DFT results

HSE06+D3(BJ) gives TaMoS$_{3}$Te [P3m1] an average volume per atom of 18.8 Å³ per atom.

DFT-LDA gives Rb$_{2}$CaCl$_{2}$I$_{2}$ [I4/mmm] an average volume per atom of 34.5 Å³ per atom.

BEEF-vdW predicts that ordered Mg$_{0.25}$Cd$_{0.75}$Se$_{0.25}$S$_{0.75}$ [Amm2] has an average volume per atom of 26.6 Å³ per atom.

rev-vdW-DF2 predicts that Zr3S2Se2Te2 [C2/m] has an average volume per atom of 26.9 Å³ per atom.